First-principles data

TaNb3P8 [P1] / DFT-r2SCAN / mean distance from Ta to its 11 nearest neighbours: 2.759 Å